DFT results

| compound | system | method | remark | ground-state intrinsic atomic orbital (IAO) charge on the aluminum atom [e] |
|---|---|---|---|---|
| bilayer of a-Al2O3 on top of a-SiO2 | Al atom (bonded to 1 H at 1.62 Å and 3 O at 1.71 to 1.81 Å; bonded to the added H; at the interface) at interstitial H (charge -1; 0.3 Å into the amorphous SiO2 from the interface) in a stack | DFT-HSE06 | one small model of the interface; includes a wider rearrangement of the stack; atoms move off their sites | 1.24 |
| Al2O3 on Al0.25Ga0.75N(0001) | Al atom (bonded to 3 O at 1.77 to 1.81 Å and 1 N at 1.89 Å; 1.0 Å into the amorphous Al2O3 from the interface at the N face (000-1) of Al0.25Ga0.75N) in a stack | DFT-HSE06 | one small model of the interface; the glass has partly ordered | 1.27 |
| Al2O3 film on the GaN(0001) substrate | Al atom (bonded to 3 O at 1.74 to 1.85 Å and 1 Al at 2.65 Å; 1.6 Å from the defect's centre; 4.6 Å into the amorphous Al2O3 from the interface at the Ga face (0001) of GaN) at an O vacancy (charge 0; 4.8 Å into the amorphous Al2O3 from the interface at the Ga face (0001) of GaN) in a stack | DFT-HSE06 | one small model of the interface; the glass has partly ordered | 0.99 |